Calculations on Ge₇S₂SeTe₄ [R3m, rhombohedral] ((0001)-plane biaxial strain: -0.8%) with SevenNet-l3i5 (machine-learned potential) yield an energy relative to the unstrained cell of 0.726 meV/atom and a mean in-plane stress, positive in tension of -0.564 GPa. Calculations on CaZn [Cmcm] with DFT-PBEsol (remark: doubtful) yield a mean Fermi velocity of 4.463 10⁵ m/s.